orthorhombic Li4MgPd4Ga [Cmmm, orthorhombic]
functional: r2SCAN
magnetic moment: 0.0 μ_B/atom